[DFT-LDA] Sc3AsS2 (C2/m), Ge substituting for As, 1 in 5: electronic density of states near the Fermi level (within about 0.4 eV) = 0.445 states/eV per atom
[r2SCAN meta-GGA] tetragonal Cu8P (I4/mmm, No. 139): electronic density of states near the Fermi level (within about 0.4 eV) = 0.305 states/eV per atom
[r2SCAN+SOC] tetragonal SrRu2P2 (I4/mmm, No. 139), neutral B interstitial, 25-atom host supercell: electronic density of states near the Fermi level (within about 0.4 eV) = 0.328 states/eV per atom
[r2SCAN meta-GGA] tetragonal Yb2MnSe4 (I4_1/amd, No. 141), Cr atom occupying a Mn lattice site, 1/4 substitution (remark: 4f moments left out): electronic density of states near the Fermi level (within about 0.4 eV) = 0.092 states/eV per atom, degree of spin polarisation around E_F = 99.99 %, net spin magnetization integrated over the cell = 19 μB, highest spin magnetic moment among all atomic sites = 4.429 μB
[DFT (PBEsol)] TiNbMo2Al12 (I4/mmm), neutral Nb-on-Al antisite (next to 8 Al and 4 Mo), 32-atom cell: electronic density of states near the Fermi level (within about 0.4 eV) = 0.383 states/eV per atom
[optB86b-vdW] trigonal Ta2MoSi2C5 (P3m1, No. 156): electronic density of states near the Fermi level (within about 0.4 eV) = 0.429 states/eV per atom
[r2SCAN+rVV10] cubic RhPtSi (F-43m, No. 216): electronic density of states near the Fermi level (within about 0.4 eV) = 0.310 states/eV per atom
[r2SCAN meta-GGA] monoclinic Hf4AlGe7 (C2, No. 5), neutral Hf-on-Al antisite, 48-atom host supercell: electronic density of states near the Fermi level (within about 0.4 eV) = 0.262 states/eV per atom